At the DFT (LDA) level, a 2D sheet of CdSn3O4 (-2% in-plane uniaxial strain perpendicular to the shortest lattice vector) (remark: doubtful) shows a hole mass (harmonic mean over directions) of 3.247 m_e.
At the DFT-PBE level, TiGe [P6_3/mmc] (remark: doubtful) shows a volume of 21.7 Å³/atom.
According to TPSS, B2 NiAl [Pm-3m] has a density of states within about 0.2 eV of the Fermi level of 0.401 states/eV per atom and a mean Fermi velocity of 7.580 10⁵ m/s.
According to DFT-PBE, TaRuPtCo [Pmmm] (at 7.5 GPa) has a density of states within about 0.2 eV of the Fermi level of 0.674 states/eV per atom and a mean Fermi velocity of 3.790 10⁵ m/s.